DFT results

crystal  space group  case  method  result  experiment
BaInAs  Pnma  (101) surface  r2SCAN+rVV10  work function 2.62 eV  -
Ag2 Mg1 Se4 Si1  No. 7  temperature: 300  r2SCAN  r2SCAN-BTE phonon thermal conductivity at 300 K, maximised over all directions 0.46 W/(m K); isotope-pure κph at T = 300 K, averaged over directions (BTE, r2SCAN) 0.44 W/(m K); 4-phonon to total scattering rate ratio for heat-carrying modes (phonon BTE, r2SCAN, 300 K) 31.1 %; thermal-conductivity-weighted median phonon mean free path at 300 K from r2SCAN BTE calculations 15.9 nm; lattice thermal conductivity along the a axis at 300 K from the Boltzmann transport equation with r2SCAN 0.44 W/(m K); component of the lattice thermal conductivity tensor along b at 300 K (DFT-r2SCAN, BTE) 0.40 W/(m K)  -
chalcopyrite AgInTe2  -  -  r2SCAN  calculated density 5.82 g/cc; signed distance to the hull of all other phases (positive above) -37 meV per atom; cohesive energy per atom 2.83 eV/atom  density 6.08 g/cm³ (chalcopyrite), cohesive energy 2.68 eV per atom (heat of atomization)
Co2 Hf2 Si3 Ti1  No. 63  -  r2SCAN  modulus of elasticity in shear 109 GPa; Young's modulus E 270 GPa  -
Ba3 O7 V2  No. 139  element: V  PBEsol+U+V (U and V by linear response)  highest PBEsol+U+V on-site magnetic moment 0.81 μ_B  -
Mg1 Pd1 Sr1  No. 62  -  r2SCAN  spectral width of the hyperbolic region 0.00 eV; C* 8; CIE 1976 lightness (L*) 83; a* 0.00; CIE b* 8; smallest principal value of ħω_p 3.53 eV  -
Heusler Co2MnSi  Fm-3m  (331) surface  r2SCAN  work function 4.34 eV  -
Au3 Cd2 K1(110)  No. 63  -  r2SCAN  work function 3.67 eV  -
Cu1 F1 Na1 O4 S1  No. 15  -  HSE06, on the structure from r2SCAN+U, of the electrons alone, at long wavelengths  index of refraction calculated with HSE06 1.601; Δn (HSE06) 0.093  -
Fe1 Te2 Zr6  No. 189  -  r2SCAN  spectral width of the hyperbolic region 0.00 eV; C* 4; CIE 1976 lightness (L*) 78; a* 0.00; CIE b* 4; smallest principal value of ħω_p 1.49 eV  -
Ga2 Te3  No. 9  -  r2SCANh  V/N 32.0 Å³ per atom  -
Ge1 K1 Nd1 S4(001)  No. 4  -  r2SCAN+rVV10  surface energy per unit area 0.25 J/m^2  -